Simulation summary

crystal, space group, method, enthalpy of formation [eV per atom]
KZn2TlSb2, #164, r2SCAN+rVV10, -0.3